Calculations on the reaction of Mo(acac)2* with H* to form Mo(acac)* and Hacac* on the Mo(110) surface (Hacac: acetylacetone (enol), acac: acetylacetonate) with harmonic transition-state theory on rev-vdW-DF2 (remark: this method missed its lab check on barriers; a lower path, on which other bonds change too, may exist; only an estimate, as no saddle converged) yield a log10 k_fwd (s⁻¹ per site, unit coverages) at 200 °C of -21.2, a log10 k_fwd (s⁻¹ per site, unit coverages) at 300 °C of -15.1, a log10 k_fwd (s⁻¹ per site, unit coverages) at 400 °C of -10.9 and a log10 kb (s⁻¹ per site, unit coverages) at 300 °C of -0.2.